Task: estimate the r2SCAN ΔSCF on r2SCAN+rVV10 geometries result for a C atom (bonded to 3 H and N; one of 6 alike) of intact adsorbed HfCp(NMe2)3 on uncovered (111) face of CoSi2 with a terminal silicon–cobalt–silicon trilayer (0.91 nm⁻² coverage) (remark: not checked against measurements; partly dissociated, with a bond stretched by over 18%).
Answer: work-function-corrected C 1s BE shift (adsorbate-free surface Φ added) relative to C coordinated to 3 H and one N in tris(dimethylamino)cyclopentadienylhafnium vapor -0.14 eV and initial-state part of the C 1s shift (relative to C bonded to 3 H and N in gaseous HfCp(NMe2)3, after adding the adsorbate-free surface's work function) 1.82 eV